r2SCAN+rVV10 gives SrAl2Te4 in Cccm a ΔE_f of -1.00 eV per atom.

r²SCAN predicts that MgPd7As2 in I4/mmm, no. 139 has a ΔE_f of -0.47 eV per atom.

r²SCAN gives copper diselenide in C2/m, no. 12 a ΔE_f of -0.12 eV per atom. In the lab, CuSe2 (phase not stated) shows a formation enthalpy of -10.3 kcal/mol (298 K).

r²SCAN gives VAu6In in P4/mmm, no. 123 a ΔE_f of -0.07 eV per atom.

r²SCAN predicts that V4AlSn in P4/mmm, no. 123 has a ΔE_f of -0.18 eV per atom.

r2SCAN+U gives ludwigite Ni2MnO2(BO3) a ΔE_f of -1.90 eV per atom.

r²SCAN predicts that BaSrO2 in R-3m, no. 166 has a ΔE_f of -2.85 eV per atom.

r2SCAN+rVV10 predicts that CoTaSe2 in P21/c has a ΔE_f of -0.57 eV per atom.

r²SCAN gives Pb2BiUO8 in Cmmm a ΔE_f of -1.78 eV per atom.

r2SCAN+rVV10 predicts that anti-Ruddlesden-Popper Sr4Sb2O in I4/mmm has a ΔE_f of -1.84 eV per atom.

r²SCAN gives Cu2ZnGa in Fm-3m, no. 225 a ΔE_f of -0.08 eV per atom.

r²SCAN gives La3RhPd2 in Cmmm, no. 65 a ΔE_f of -0.75 eV per atom.